GGA-PBEsol gives the (001) face of monoclinic Co3Ni2Pt4 [C2/m, #12] (d_slab = 15.0 Å) a density of states within about 0.2 eV of the Fermi level of 1.278 states/eV per atom, a spin polarisation near the Fermi level of -59.62 % and a largest spin moment on one atom of 2.096 μB.

GGA-PBEsol predicts that the (10-11) face of rhombohedral Co4Pd [R-3m, #166] (d_slab = 8.8 Å) has a density of states within about 0.2 eV of the Fermi level of 1.087 states/eV per atom, a spin polarisation near the Fermi level of -68.89 % and a largest spin moment on one atom of 1.973 μB.

r²SCAN predicts that the (100) face of tetragonal BaPd2Sb2 [P4/nmm, #129] (d_slab = 4.7 Å) has a density of states within about 0.2 eV of the Fermi level of 0.506 states/eV per atom.

GGA-PBEsol predicts that the (010) face of orthorhombic NiV5 [Cmmm, #65] (d_slab = 18.1 Å) has a density of states within about 0.2 eV of the Fermi level of 1.372 states/eV per atom.

r²SCAN predicts that the (001) face of monoclinic Au3GaSn [P21/m, #11] (d_slab = 8.6 Å) has a density of states within about 0.2 eV of the Fermi level of 0.385 states/eV per atom.

r2SCAN+D3(BJ)-ATM gives the (100) face of tetragonal Au2BaSbSn [I-4m2, #119] (d_slab = 7.1 Å) a density of states within about 0.2 eV of the Fermi level of 0.513 states/eV per atom.

rev-vdW-DF2 predicts that a sheet of Hf3TaS2Se6 [P2/m] (2 layers) (remark: doubtful) has a density of states within about 0.2 eV of the Fermi level of 0.371 states/eV per atom.

HSE predicts that the (100) face of tetragonal In2La4O [I4/mmm, #139] (d_slab = 4.9 Å) has a density of states within about 0.2 eV of the Fermi level of 0.693 states/eV per atom.

GGA-PBEsol gives the (100) face of monoclinic Nb4Ru [C2/m, #12] (d_slab = 12.9 Å) a density of states within about 0.2 eV of the Fermi level of 0.925 states/eV per atom.

BEEF-vdW gives Hf4C2AsS [P-6m2] a density of states within about 0.2 eV of the Fermi level of 0.347 states/eV per atom.

r²SCAN predicts that a film with its surfaces parallel to the (110) planes of NSZr4 (t_film ≈ 8 Å, surface ∥ parent {100}_tet, Te replacing the outermost S) has a density of states within about 0.2 eV of the Fermi level of 0.719 states/eV per atom.

WC predicts that a (10-11) film of Ta7Cr6 (about 8 Å thick, with Fe for the outermost Cr) has a density of states within about 0.2 eV of the Fermi level of 1.172 states/eV per atom, a spin polarisation near the Fermi level of 0.49 % and a largest spin moment on one atom of 2.234 μB.

r2SCAN+SOC predicts that the (001) face of orthorhombic Bi2Pd5Sr [Immm, #71] (d_slab = 17.2 Å) has a density of states within about 0.2 eV of the Fermi level of 0.495 states/eV per atom.

N12 predicts that the (110) face of tetragonal CuTi3Zn2 [P4/mmm, #123] (d_slab = 7.8 Å) has a density of states within about 0.2 eV of the Fermi level of 1.409 states/eV per atom.

r²SCAN gives tetragonal BaFe2Se4 [I4/m, #87] (remark: not the ground state; doubtful) a density of states within about 0.2 eV of the Fermi level of 0.876 states/eV per atom.

HISS predicts that the (010) face of orthorhombic Al6Ni5Pt [Cmmm, #65] (d_slab = 12.3 Å) has a density of states within about 0.2 eV of the Fermi level of 0.299 states/eV per atom.